DFT results

## BiSeCl in Pnma
HSE06 results
calculated Eg (direct): 2.43 eV

## Ir3Sm7O18 in P-1
HSE06 results
remark: 4f levels left out
calculated Eg (direct): 0.25 eV

## Rh2GaFeO6 in Pc
r2SCAN+U results
calculated Eg (direct): 1.64 eV
calculated band gap with SOC: 1.57 eV

## SiAs12O20 in I-4
HSE06 results
calculated Eg (direct): 4.97 eV
mass per unit volume: 3.33 g/cm³
E_hull (compound itself excluded from the hull): 32 meV per atom

## SnPbTeSe in P4/nmm
r2SCAN+rVV10 results
calculated Eg (direct): 0.14 eV

## Al4V2O11 in P-1
HSE06 results
calculated Eg (direct): 3.92 eV

## YAlO3 in Pnma
HSE06 results
calculated Eg (direct): 7.36 eV
calculated band gap with SOC: 7.34 eV

## SnCs5SbP2 in Pnma
HSE06 results
calculated Eg (direct): 1.43 eV
calculated band gap with SOC: 1.38 eV